First-principles data

gas-phase reaction TeCl(NiPr2) → TeCl + NiPr2 by a collision-limit estimate on ωB97M-V//PBE0-D3(BJ) (remark: not checked against measurements; spin-orbit coupling is treated only roughly) -> common logarithm of an upper bound on the high-pressure-limit rate constant in s⁻¹ at 200 °C -2.0, common logarithm of an upper bound on the high-pressure-limit rate constant in s⁻¹ at 300 °C 1.7, common logarithm of an upper bound on the high-pressure-limit rate constant in s⁻¹ at 400 °C 4.2
bond-breaking attack by aqueous HF, with HCl present, on the Si–O bond of the low-k SiOCH model cluster Si(OSiH3)2(CH3)–OSiH3, 3 further explicit waters, etchant at 1 mol/L, its parts already together, associative path by ωB97M-V/SMD//B3LYP-D4 (remark: this method missed its lab check; in ωB97M-V/SMD it lies below a neighboring minimum, so is no barrier from that side) -> Gibbs free energy of TS2 (Si–O bond cleavage) relative to the separated reactants at 25 °C 50.3 kJ mol⁻¹
gas-phase abstraction Ir(EtCp)(chd) + H → Ir(cyclo[C(CHCH3)CHCHCHCH])(chd) + H2, chd: 1,3-cyclohexadiene by transition-state theory with Eckart tunneling on ωB97M-V//ωB97X-D3(BJ) (remark: not checked against measurements) -> log10 of the ratio of reaction rate to collision rate at 100 °C in the high-pressure limit -5.5, log10 of the ratio of reaction rate to collision rate at 200 °C in the high-pressure limit -4.9, log10 of the ratio of reaction rate to collision rate at 300 °C in the high-pressure limit -4.4, log10 of the ratio of reaction rate to collision rate at 400 °C in the high-pressure limit -4.1
InGaZnO4 [P2/m], antisite Zn on the Ga sublattice (Zn_Ga), Ga and Zn ordered in rows, charge 0, spin 1/2, about Cs symmetry, nucleus: O with 1 Ga at 1.94 Å and 3 In at 2.21 to 2.25 Å, 2.73 Å from the atom with the most spin by r2SCAN on HSE06 geometries -> C_Q(¹⁷O) -1.39 MHz, ∫(ρ↑ − ρ↓) dV over the atom's Voronoi cell 0.021 electrons
bare Ge(100) p(2×2) surface with tilted dimers, surface Ge atom (bonded to H and 3 Ge; 0.4 Å below the adsorbate-free surface's top heavy atom) beside reacted HCl (split into Cl (on Ge) and H (on Ge)), coverage 0.78 per nm² by r2SCAN on r2SCAN+rVV10 geometries (remark: other products may be lower) -> ground-state Bader charge of Ge 0.32 e, Bader charge of Ge with the core hole (hole charge included) 0.02 e
reaction RuO(tmm)* → Ru(tmm)* + O* on Ru(10-11), tmm: trimethylenemethane by rev-vdW-DF2 (remark: this method puts whole depositions too far uphill) -> ΔE of reaction with adsorbates at infinite separation -0.12 eV
Al3Ni [Pnma], Ni monovacancy (V_Ni) by PBEsol + transition-state theory with r2SCAN vibrations (remark: the same calculation in r2SCAN missed its lab check on diffusion in compounds; a lower path may exist) -> lg D of the migrating defect in the [100] direction (a axis), D in cm² s⁻¹, 300 °C -22.9
gas-phase reaction Ni(EtCp)2 + NH3 → Ni(EtCp)(NH2) + EtCpH by ωB97M-V//PBE0-D3(BJ) (remark: not checked against measurements; the barrier from the reactants' complex may be much higher) -> single-step enthalpy barrier at 298 K from separated reactants 128.0 kJ mol⁻¹, activation Gibbs energy ΔG‡ at 298 K and 1 bar for a single step, with separated reactants as the zero of energy 173 kJ mol⁻¹, activation Gibbs energy ΔG‡ at 500 K and 1 bar for a single step, with separated reactants as the zero of energy 204 kJ mol⁻¹, activation Gibbs energy ΔG‡ at 700 K and 1 bar for a single step, with separated reactants as the zero of energy 236 kJ mol⁻¹
NH3 adsorbed on Si-terminated PtSi(011) (axes b < a < c) by r2SCAN+rVV10//rev-vdW-DF2 (remark: the same calculation in rev-vdW-DF2 missed its lab check) -> adsorption energy (negative values indicate binding) -1.42 eV
CHOH* → COH* + H* on the Sc/Si-terminated ScSi(010) surface (lattice constants c < a < b) by RPBE//rev-vdW-DF2 (remark: not checked against measurements; the program warned about an electronic state) -> ΔE of reaction with adsorbates at infinite separation 0.19 eV
Ge cluster model GeH2F-GeH3 undergoing Ge-Ge oxidation by peroxyacetic acid in water, 3 further explicit waters, etchant at 1 mol/L, multistep oxidation by r2SCAN-D4/SMD//B3LYP-D4 (remark: this method missed its lab check; ωB97M-V's barriers for Ge and SiGe are far above those from measured etch rates) -> activation free energy at 25 °C (largest rise from the reactants or any earlier minimum) 70.2 kJ mol⁻¹, base-10 logarithm of the per-bond Eyring rate in s⁻¹ at 25 °C and an etchant concentration of 1 mol L⁻¹ 0.5
β-Si3N4(0001) with 6.0 F and 6.0 NH per nm², band of the N-H stretch of NH bonded to two Si (9 modes per cell), 1.5 nm² cell by PBEsol -> ⟨d⟩ of the stretching bonds 1.023 Å
[Fe(H3SiO4)(H2O)5]+ in aqueous media, octahedral, quintet, ligand bound by 1 O, protonated at O ×3; ligand, in any protonation state: silicate by B3LYP-D4/C-PCM with 12 explicit outer waters -> average Fe–O bond distance to the ligand 1.984 Å, average Fe–OH₂ bond length 2.226 Å, total number of HBs donated to the outer solvating waters 11, count of accepted hydrogen bonds from outer-sphere water 6
Σ5 (310)[001] symmetric tilt coincidence-site-lattice boundary in CsCl-type RhAl with Cu occupying the Rh site, one solute atom per 0.84 nm² by RPBE (remark: not checked against measurements) -> min E_seg vs. substitutional solute in bulk RhAl (E_seg < 0: segregation favored) -1.00 eV
reaction [In(C4H4O6)(H2O)4]⁺ ⇌ [In(C4H4O6)(OH)(H2O)2] + H2O + H⁺ in aqueous solution, ligand, in any protonation state: L-tartrate by PBE0-D3(BJ)/SMD//B3LYP-D4 with no outer waters and a literature proton hydration energy (remark: the same calculation in ωB97M-V/SMD missed its lab check; the method's mean absolute error on like measurements is 4.1 log units) -> pKa (25 °C) 2.6
low quartz (SiO2), pair made of a F interstitial defect and a F interstitial defect (F_i–F_i), charge -1, spin 1/2, about C1 symmetry, nucleus: Si with 2 F at 1.66 to 1.70 Å and 4 O at 1.68 to 1.85 Å, 1.85 Å from the atom with the most spin by HSE06 (remark: this charge is never the stable one; HSE06, which gave the structure, may spread the hole too far; the isotropic part lacks core polarization) -> isotropic part of the ²⁹Si hyperfine tensor 18.2 MHz, ²⁹Si anisotropic HFCC A_aniso (A∥ = A_iso + 2A_aniso) 0.24 MHz
isolated neutral Fe–I atom pair, lowest electronic state found, classical scattering by the repulsive part of the potential, by centre-of-mass energy by scalar-relativistic ωB97M-V (remark: not checked against measurements) -> MTCS at 100 eV 4.51 Å², MTCS at 300 eV 2.82 Å², MTCS at 1000 eV 1.51 Å², MTCS at 3000 eV 0.796 Å²
3-layer stack of WSi2N4 in AbBcBbA BcCaCcB CbBaBbC stacking, sites lettered from the bottom, anions in capitals by LDA (remark: not checked against measurements) -> V_2 − V_1 (mean electrostatic potential at each layer's atoms, layers numbered from the bottom) 142.0 mV, V_3 − V_2 (mean electrostatic potential at each layer's atoms, layers numbered from the bottom) -0.7 mV
polar orthorhombic (Pca21) ZrO2 with Y on 6.25% of the cation sites, Ge on 3.12% of the cation sites and compensating vacancies on 1.56% of the O sites, stress-free, one quasi-random Zr29Y2GeO63 cell by r2SCAN -> ε_r^S (static, mean) 27.2, low-frequency dielectric constant along [100], the long axis, at constant strain 21.7, constant-strain static dielectric constant, b-axis component 28.0, static dielectric constant parallel to the polarization axis c at constant strain 31.8
WSi2, (2 1 -1) surface plane, C11b structure, unreconstructed, vicinal to (110), third lowest-energy edge termination in PBEsol at midway chemical potentials, whose least coordinated atom is W with 5 neighbours, with 1 fewer Si atom per period than the crystal and its terraces would have by PBEsol (remark: not checked against measurements) -> electron work function 3.85 eV
alpha-Al2O3 [R-3c], interstitial N, charge +2, spin 1/2, about C1 symmetry, nucleus: Al with 6 O at 1.79 to 2.13 Å, 2.91 Å from the atom with the most spin by DD-PBE0 on HSE06 geometries (remark: a lower, rearranged state exists; the isotropic part lacks core polarization) -> a_iso(²⁷Al) 12.7 MHz, axial hyperfine coupling constant b of ²⁷Al with A∥ = a + 2b 1.79 MHz
bare TiN(100), reaction SiMe2(NMe2)2 → C6H17N2Si* + H* (by C-H scission, on the surface's metal atoms; SiMe2(NMe2)2 = bis(dimethylamino)dimethylsilane), 1.16 nm² cell, gas at 10 Pa by transition-state theory on r2SCAN+rVV10 (remark: this method missed its lab check on sticking probabilities; assumes that the H is carried off; with estimated vibrations) -> log10 of the net turnover frequency in s⁻¹ at 150 °C, neglecting competing reactions -7.2, log10 of the net turnover frequency in s⁻¹ at 250 °C, neglecting competing reactions -6.8, log10 of the net turnover frequency in s⁻¹ at 350 °C, neglecting competing reactions -6.5, log10 of the net turnover frequency in s⁻¹ at 450 °C, neglecting competing reactions -6.3
amorphous indium gallium zinc oxide with an atomic ratio of In:Ga:Zn = 1:1:4, O atom (bonded to 1 In, 1 Ga and 1 Zn; to 1 In, 1 Ga and 2 Zn without the defect; 3.06 Å from the defect) at an O vacancy (charge +2; the missing O was bonded to 1 In and 3 Zn; nearest metals Zn at 1.9 Å, Zn at 2.1 Å, In at 2.2 Å, Zn at 2.5 Å and Zn at 3.6 Å) by r2SCAN (remark: not checked against measurements; a learned potential made the glass; without the cell's charged background, about 0.2 eV higher per unit of positive charge; with the core hole its sign may differ) -> initial-state ΔBE(O 1s) vs. the O mean in the defect-free film 0.45 eV, initial-state contribution to the O 1s binding energy shift, referenced to the same atom with no defect present 0.51 eV
surface reaction HF_ad → F_ad + H_ad on Mo(110) in the presence of 11.6 preadsorbed C per nm², 1.12 nm² cell by optB88-vdW//rev-vdW-DF2 (remark: the same calculation in rev-vdW-DF2 missed its lab check on clean surfaces' barriers; the surface itself rearranges; the layer rearranges into a lower form than its reference; an adsorbed state may be short-lived; the layer has a lower arrangement that the search missed; counts from the reactant's rearranged layer; the search may have missed a lower arrangement of the layer; may include a further rebuilding of the surface) -> forward barrier E_a,fwd, referenced to the adsorbed reactant 0.45 eV
gas-phase dissociation Zr(NCO)(OMe)3⁺ → Zr(NCO)(OMe)2⁺ + OCH3 by ωB97M-V//ωB97X-D3(BJ) (remark: not checked against measurements) -> dissociation energy at 0 K 1.81 eV
TiReSi [P-62m], r2SCAN structure by r2SCAN -> ballistic conductance per unit area across the (0001) plane 0.297 ×10¹⁵ S/m², ballistic conductance per unit area across the (10-10) plane 0.139 ×10¹⁵ S/m², ballistic conductance per unit area across the (11-20) plane 0.145 ×10¹⁵ S/m², ballistic conductance per unit area across the (10-11) plane 0.274 ×10¹⁵ S/m²
splitting of chemisorbed PF3 into adsorbed PF2 and a fluorine adatom on Si-terminated NiSi2(111) by r2SCAN+rVV10//rev-vdW-DF2 (remark: not checked against measurements) -> ΔE of reaction with adsorbates at infinite separation -1.08 eV
loss of one H atom from adsorbed MoH2 to the surface, forming MoH* and H*, on Si-terminated MoSi2(112) in the tetragonal phase by RPBE//rev-vdW-DF2 (remark: this method puts whole depositions too far uphill) -> ΔE of reaction with adsorbates at infinite separation -0.14 eV
BaIr2In9 [P6/mmm], r2SCAN structure by LAK + Boltzmann transport with a constant mean free path (remark: the same calculation in r2SCAN missed its lab check) -> ordinary Hall coefficient R_0 at 295 K in a weak field parallel to a (negative for electron-like carriers) 15.5 ×10⁻¹⁰ m³/C, weak-field ordinary Hall constant at 295 K for a c-axis field (positive if hole-like) 6.43 ×10⁻¹⁰ m³/C, direction-averaged ordinary low-field Hall coefficient R_H at 295 K (negative for electrons) 12.5 ×10⁻¹⁰ m³/C
oxygen vacancy near the a-HfO2/a-InGa3Zn2O8 interface, 2.5 Å into the amorphous InGa3Zn2O8 from interface 1, at a site bonded to 2 Ga + 1 In by r2SCAN (remark: one site in one model; includes a wider rearrangement of the stack; not converged with the cell's size; a lower structure may be missing; the same calculation in HSE06 missed its lab check) -> U_eff = E(q+1) + E(q−1) − 2E(q) at q = +1 -0.83 eV
bare NiSi(010), in the setting Pnma, whose b is the shortest axis, reaction Ru(tmm)(CO)3 → Ru(tmm)(CO)2* + CO* (Ru(tmm)(CO)3 = tricarbonyl(trimethylenemethane)ruthenium) at a full inhibitor layer of aniline (bound by aniline → C6H6N* + H*; 2.7 per nm²), 1.13 nm² cell, gas at 10 Pa by transition-state theory on r2SCAN+rVV10 (remark: not checked against measurements; from a constrained structure, not a true saddle; the slab has a lower form; with estimated vibrations) -> Arrhenius activation energy of the reaction from the adsorbed state at 250 °C 1.04 eV, log10 of the prefactor of the reaction from the adsorbed state in s⁻¹ at 250 °C 10.9, log10 of the forward rate constant from the adsorbed state (s⁻¹) at 250 °C 1.0, log k_b (base 10, backward reaction, s⁻¹) at 250 °C 11.2, base-10 logarithm of the per-site forward rate in s⁻¹ at 250 °C, assuming no reverse reaction -5.8
gas-phase ion-pair formation e⁻ + SnCpCl3 → SnCpCl2⁺ + Cl⁻ + e⁻ by PBE0-D3(BJ)//ωB97X-D3(BJ) (remark: not checked against measurements) -> thermochemical onset at 0 K 7.37 eV